First-principles data

β-Si3N4(0001) surface with 6.0 NH2 and 6.0 NH groups per nm², N atom (in C6H18N3Si; bonded to 2 C and Si; one of 3 alike) of the adsorbed product of the step N-H* + SiH(NMe2)3 → N-Si(NMe2)3* + H2, θ = 0.67 nm⁻²; HSE06 ΔSCF on r2SCAN+rVV10 geometries (remark: its lab check passed, but had no case like this; the product may have lower forms); N 1s binding energy (referenced to the vacuum level of the adsorbate-free surface, calibrated to one measured line): 402.57 eV; N 1s relative binding energy (substrate line set to zero): 2.13 eV
monoclinic HfO2 (-111) surface after fluorination (18.3 × 10¹⁴ F atoms/cm²), N atom (bonded to 3 H, and to Hf of the surface; donating an H bond to F) of intact adsorbed NH3, θ = 0.76 nm⁻²; HSE06 ΔSCF on r2SCAN+rVV10 geometries (remark: its lab check passed, but had no case like this; the surface is metastable, as it has a lower form; a bond of the surface opens); N 1s binding energy (referenced to the vacuum level of the adsorbate-free surface, calibrated to one measured line): 406.96 eV